Calculated properties

HSE06@PBE gives zinc-blende AlAs [F-43m] a calculated E_gap of 2.1 eV. As measured, it has a band gap of 2.15 eV (zincblende, 300 K, indirect).
PET-OMat-S (machine-learned potential) gives the (10-10) face of Ni2CoSi6 [P-3m1] (film thickness 6.6 Å) a surface energy per unit area of 1.5 J/m².